With PBEsol, we obtain for a (110) slab of VWSi₄ (C2/m) (thickness t = 11.7 Å) a surface energy σ of 2.54 J/m^2.
With r2SCAN, we obtain for the (110) surface of Rb2SiF6 (Fm-3m) (12.2 Å film) a surface energy σ of 0.21 J/m^2.
With PBEsol, we obtain for the (11-20) surface of EuZn2PAs (P3m1) (8.2 Å film) a surface energy σ of 0.82 J/m^2.
Calculations on a (110) slab of NaCl-type thorium monosulphide (thickness t = 4.0 Å) with r²SCAN+SOC (remark: doubtful: it includes the strain energy of another functional's geometry) yield a surface energy σ of 1.33 J/m^2.
With PBEsol, we obtain for a (112̄0) slab of NiAs-type nickel monotelluride (thickness t = 6.0 Å) a surface energy σ of 0.68 J/m^2.
With PET-MAD-S 1.6 (machine-learned potential), we obtain for a (112̄0) slab of CdZnS₂ (P3m1) (thickness t = 3.9 Å) a surface energy σ of 0.36 J/m^2.
Calculations on a (112̄0) slab of In₃TeSeS (P3m1) (thickness t = 4.1 Å) with PBEsol yield a surface energy σ of 0.27 J/m^2.
Calculations on a (100) slab of PtPdGeSi (Pmn2₁) (thickness t = 5.4 Å) with MACE-MPA-0 (machine-learned potential) yield a surface energy σ of 1.21 J/m^2.
Calculations on a (111) slab of alpha-elemental tantalum (thickness t = 22.0 Å) with LDA (remark: doubtful: it includes the strain energy of another functional's geometry) yield a surface energy σ of 2.99 J/m^2. Measurements on Ta (Im-3m) find a mean surface energy of 2.5 J/m² (solid at melting point).
With PBE, we obtain for a (001) slab of rutile hafnium(IV) oxide (thickness t = 8.0 Å) (remark: doubtful: it includes the strain energy of another functional's geometry) a surface energy σ of 1.99 J/m^2.
Calculations on a (100) slab of TiSnO₄ (I4̄m2) (thickness t = 5.8 Å) with rigid-ion Morse (force field) yield a surface energy σ of 1.58 J/m^2.
With EAM (force field), we obtain for a (010) slab of AuAg (Pmmn) (thickness t = 6.1 Å) a surface energy σ of 1.02 J/m^2.
Calculations on a (110) slab of Ti₄AgCu (P4/mmm) (thickness t = 6.2 Å) with r2SCAN (remark: doubtful: it includes the strain energy of another functional's geometry) yield a surface energy σ of 2.13 J/m^2.
Calculations on a (001) slab of hafnium germanate (I4₁/a) (thickness t = 7.9 Å) with PBEsol (remark: doubtful: it includes the strain energy of another functional's geometry) yield a surface energy σ of 1.17 J/m^2.
Calculations on a (010) slab of AgGaSeTe (Cm) (thickness t = 7.9 Å) with LDA (remark: doubtful: it includes the strain energy of another functional's geometry) yield a surface energy σ of 0.44 J/m^2.
Calculations on the (010) surface of CaMgF4 (Cmmm) (10.7 Å film) with PBE yield a surface energy σ of 0.50 J/m^2.
Calculations on the (100) surface of Au3Bi (Pmmn) (7.0 Å film) with PBEsol (remark: doubtful: it includes the strain energy of another functional's geometry) yield a surface energy σ of 0.90 J/m^2.
Calculations on a (110) slab of beta-lithium aluminide (thickness t = 6.7 Å) with PET-MAD-S 1.6 (machine-learned potential) yield a surface energy σ of 0.81 J/m^2.
Calculations on a (112̄0) slab of NiTeSe (P3m1) (thickness t = 9.3 Å) with r2SCAN yield a surface energy σ of 0.63 J/m^2.
With PBE, we obtain for a (001) slab of elemental sulfur (Cmmm) (thickness t = 7.7 Å) a surface energy σ of 0.03 J/m^2.
Calculations on the (10-11) surface of PtAs2 (P-3m1) (10.5 Å film) with MACE-MPA-0 (machine-learned potential) yield a surface energy σ of 0.36 J/m^2.
With SevenNet-0 (machine-learned potential), we obtain for a (010) slab of FeNiB (Ima2) (thickness t = 7.5 Å) a surface energy σ of 2.41 J/m^2.
Calculations on a (010) slab of Ge₅SSe₂Te₂ (Cm) (thickness t = 8.0 Å) with PBEsol yield a surface energy σ of 0.29 J/m^2.
With PBEsol, we obtain for a (110) slab of Ti₂N₂O (Cmc2₁) (thickness t = 10.3 Å) a surface energy σ of 1.21 J/m^2.
With r2SCAN, we obtain for the (0001) surface of Co3Ga (P63/mmc) (4.0 Å film) (remark: doubtful: it includes the strain energy of another functional's geometry) a surface energy σ of 1.52 J/m^2.
With PBEsol, we obtain for a (112̄0) slab of ferroelectric lithium metaniobate (thickness t = 5.1 Å) a surface energy σ of 0.95 J/m^2.
Calculations on a (112̄0) slab of In₅P₃Sb₂ (R3m) (thickness t = 6.5 Å) with PBE+D3(BJ) (remark: doubtful: it includes the strain energy of another functional's geometry) yield a surface energy σ of 0.63 J/m^2.
With PBEsol, we obtain for a (112̄0) slab of WMoN₂ (P3m1) (thickness t = 7.3 Å) a surface energy σ of 1.59 J/m^2.
Calculations on a (100) slab of PbFCl-type zirconium oxide sulfide (thickness t = 7.2 Å) with rSCAN (remark: doubtful: it includes the strain energy of another functional's geometry) yield a surface energy σ of 1.02 J/m^2.
Calculations on a (100) slab of Ga₂Al₃AsSb₄ (Imm2) (thickness t = 4.3 Å) with LDA (remark: doubtful: it includes the strain energy of another functional's geometry) yield a surface energy σ of 0.62 J/m^2.
With PET-MAD-S 1.6 (machine-learned potential), we obtain for a (010) slab of fergusonite yttrium orthoniobate (thickness t = 10.9 Å) a surface energy σ of 1.30 J/m^2.
With r²SCAN+rVV10, we obtain for a (101̄0) slab of palladium ditelluride (P3̄m1) (thickness t = 14.0 Å) (remark: doubtful: it includes the strain energy of another functional's geometry) a surface energy σ of 0.57 J/m^2.